Computed values

When the Si_Ga–Li_Ga pair in GaN (minimum-energy configuration at every charge state) is calculated with HSE06 hybrid DFT (remark: not checked against measurements), the relaxation volume (charge 0) is -3.1 Å³, the slope of the formation energy with tensile biaxial strain in the (001) plane (charge 0) is 38 meV/%, the slope of the formation energy with tensile strain under uniaxial stress along [100] (charge 0, minimum over orientations) is 11 meV/% and the slope of the formation energy with tensile strain under uniaxial stress along [100] (charge 0, maximum over orientations) is 14 meV/%.

We ran DD-r²SCAN on the Ge_La–F_O pair in A-type La2O3 (minimum-energy configuration at every charge state) (remark: not checked against measurements) and found that its relaxation volume (charge +2, Fermi level at the valence band top) is 0.7 Å³, its relaxation volume (charge +2, Fermi level at the conduction band bottom) is 1.7 Å³, its slope of the formation energy with tensile biaxial strain in the (001) plane (charge +2, Fermi level at the valence band top) is 221 meV/%, its slope of the formation energy with tensile strain under uniaxial stress along [100] (charge +2, Fermi level at the valence band top, minimum over orientations) is 11 meV/% and its slope of the formation energy with tensile strain under uniaxial stress along [100] (charge +2, Fermi level at the valence band top, maximum over orientations) is 58 meV/%.

When Li on Zn's site next to Sn on Zn's site in wurtzite ZnO in P63mc (in its lowest form at each charge) is calculated with r2SCAN meta-GGA (remark: not checked against measurements), the relaxation volume (charge +1, Fermi level at the valence band top) is 7.5 Å³, the relaxation volume (charge +1, Fermi level at the conduction band bottom) is 9.2 Å³, the slope of the formation energy with tensile biaxial strain in the (001) plane (charge +1, Fermi level at the valence band top) is -163 meV/%, the slope of the formation energy with tensile strain under uniaxial stress along [100] (charge +1, Fermi level at the valence band top, minimum over orientations) is -43 meV/% and the slope of the formation energy with tensile strain under uniaxial stress along [100] (charge +1, Fermi level at the valence band top, maximum over orientations) is -42 meV/%.

We ran r2SCAN meta-GGA on the Si_Y–Hf_Y pair in cubic Y2O3 (minimum-energy configuration at every charge state) (remark: not checked against measurements) and found that its relaxation volume (charge 0) is -10.3 Å³, its slope of the formation energy with tensile biaxial strain in the (001) plane (charge 0, minimum over orientations) is 21 meV/%, its slope of the formation energy with tensile biaxial strain in the (001) plane (charge 0, maximum over orientations) is 143 meV/%, its slope of the formation energy with tensile strain under uniaxial stress along [110] (charge 0, minimum over orientations) is -43 meV/% and its slope of the formation energy with tensile strain under uniaxial stress along [110] (charge 0, maximum over orientations) is 131 meV/%.

When the Ga_i defect in zinc-blende ZnS (in the lowest-lying minimum on its diffusion path) is calculated with r2SCAN meta-GGA (remark: a rival form or path lies close; not checked against measurements), the relaxation volume (charge +3, Fermi level at the valence band top) is 30.3 Å³ and the relaxation volume (charge +3, Fermi level at the conduction band bottom) is 58.4 Å³.

We ran HSE06 hybrid DFT on the F_i–Au_Si pair in Si (minimum-energy configuration at every charge state) (remark: the spin is unsure) and found that its relaxation volume (charge 0) is 16.5 Å³, its slope of the formation energy with tensile biaxial strain in the (001) plane (charge 0, minimum over orientations) is -128 meV/%, its slope of the formation energy with tensile biaxial strain in the (001) plane (charge 0, maximum over orientations) is -124 meV/%, its slope of the formation energy with tensile strain under uniaxial stress along [110] (charge 0, minimum over orientations) is -109 meV/% and its slope of the formation energy with tensile strain under uniaxial stress along [110] (charge 0, maximum over orientations) is -11 meV/%.

When B bound to the N vacancy in Ta2N in P-31m, no. 162 (energetically preferred N site, 6 Ta in the coordination shell of B) is calculated with r2SCAN meta-GGA (remark: rough, from a coarse k-mesh), the relaxation volume is 3.2 Å³.

When the N_C–Be_Si pair in 4H-SiC (minimum-energy configuration at every charge state) is calculated with r2SCAN meta-GGA (remark: not checked against measurements), the relaxation volume (charge -1, Fermi level at the valence band top) is -3.7 Å³, the relaxation volume (charge -1, Fermi level at the conduction band bottom) is -4.1 Å³, the slope of the formation energy with tensile biaxial strain in the (001) plane (charge -1, Fermi level at the valence band top) is 148 meV/% and the slope of the formation energy with tensile strain under uniaxial stress along [100] (charge -1, Fermi level at the valence band top) is 59 meV/%.